baddeleyite (O2Zr), Sc-Si pair (Sc_{Zr}–Si_{Zr}), charge -1, C1 symmetry, local vibrational mode: the 3rd highest of 3, mainly a stretch of O-Si by r²SCAN (remark: its lab check passed, but had no case like this) -> harmonic vibrational frequency shift on substituting ³⁰Si for the defect's ²⁸Si -10.1 cm⁻¹